At the r2SCAN+rVV10 level, 4H-SiC(11$\bar{2}$0) + 14.9 HCl/nm² (adsorbed on the bare surface) (1.07 nm² cell) (remark: a rebuilt layer, which a real surface needn't reach; this method missed its lab check on level shifts) shows an E$_{VBM}$ − E$_{vac}$ for the upper half of the slab of -7.27 eV and a conduction band edge of the slab's upper half on the absolute (vacuum) scale of -3.84 eV.

At the r2SCAN+rVV10 level, initially bare rutile GeO2(110), after adsorbing 5.6 HF per nm² (1.07 nm² cell) (remark: sensitive to the slab's thickness) shows an E$_{VBM}$ − E$_{vac}$ for the upper half of the slab of -8.35 eV and a conduction band edge of the slab's upper half on the absolute (vacuum) scale of -4.84 eV.

At the HSE06//r2SCAN+rVV10 level, the clean GaAs(110) surface after uptake of 13.3 O atoms/nm² (1.35 nm² cell) (remark: a rebuilt layer, which a real surface needn't reach; r2SCAN+rVV10 missed its lab check on level shifts) shows an E$_{VBM}$ − E$_{vac}$ for the upper half of the slab of -6.41 eV and a conduction band edge of the slab's upper half on the absolute (vacuum) scale of -3.41 eV.

At the HSE06//r2SCAN+rVV10 level, (2×1)-reconstructed Ge(100) carrying one H on every dimer atom and 1.6 adsorbed HF/nm² (1.28 nm² cell) (remark: a rebuilt layer, which a real surface needn't reach; r2SCAN+rVV10 missed its lab check on level shifts) shows an E$_{VBM}$ − E$_{vac}$ for the upper half of the slab of -5.44 eV and a conduction band edge of the slab's upper half on the absolute (vacuum) scale of -3.53 eV.